tetragonal K2TeCl4Br2 (No. 139) was studied in optB88-vdW, where its heat of formation equals -1.4 eV atom⁻¹.